{"formula": "monoclinic NiP2", "measured": "formation enthalpy -30.9 kcal/mol (298 K)", "xc": "LAK", "enthalpy of formation [eV atom⁻¹]": -0.34}